Calculated properties

- MoRu3Si2(110) surface [P4/mmm], 8.1 Å film: MS1 density of states within about 0.2 eV of the Fermi level 0.489 states/eV per atom
- Sr2CaIr [Pnma]: HISS density of states within about 0.4 eV of the Fermi level 0.431 states/eV per atom
- Ba2SrFe2PbO9 [P-3m1]: GGA-PBEsol (remark: doubtful: the cell and its end members may not have kept one structure) energy of mixing from Ba3Fe2PbO9 and Sr3Fe2PbO9 in the P-3m1 structure -2.144 meV/atom
- Ti2Se3 [R-3c]: PET-OMAD-S (machine-learned potential) formation energy -1.17 eV/atom
- HfTi5C3 [C2/m], Mo replacing Hf (Mo_Hf), 1 in 4: OFR2 (remark: doubtful: it includes the strain energy of another functional's geometry) substitution energy 0.21 eV
- Fe5Ir [Cmmm]: GGA-PBEsol (remark: without LO-TO splitting) highest zone-center phonon 313 cm-1
- YAg2Al(110) surface [Fm-3m], 7.1 Å film: GGA-PBEsol work function 3.75 eV
- MnB [Cmcm]: PBEsol+DMFT largest lasting moment of a d shell in the paramagnet 1.271 μB, largest instantaneous moment of a d shell 2.249 μB
- Si2CSn(100) surface [Fmm2], 16.5 Å film: r2SCAN+SOC calculated smallest direct gap 0.877 eV
- Bi2In2Ga2Se9 [C2/m]: r2SCAN+D3(BJ) electron effective mass 0.29 m_e
- Y2ScIn3Se6 [C2/m], Ca replacing Y (Ca_Y), 1 in 6: HSE06 calculated widest gap near the Fermi level 0.951 eV, calculated gap between filled and empty levels 0.000 eV
- Co2FeAl [Fm-3m], Cu substituting for Co, 1 in 16: BEEF-vdW density of states within about 0.4 eV of the Fermi level 0.447 states/eV per atom, spin polarisation near the Fermi level -10.48 %, net spin moment of the cell 38.99 μB, largest spin moment on one atom 2.755 μB
- LiZrPtGa [F-43m]: GGA-PBEsol bulk modulus 143 GPa
- W3Al [Pm-3n], In replacing Al (In_Al), 1 in 8: SCAN (remark: doubtful: it includes the strain energy of another functional's geometry) substitution energy 2.06 eV
- Rh5Zn(101) surface [P4/mmm], 5.2 Å film: LDA density of states within about 0.2 eV of the Fermi level 1.665 states/eV per atom
- FrCsTeCl6 [F-43m]: MS2 electron effective mass 0.73 m_e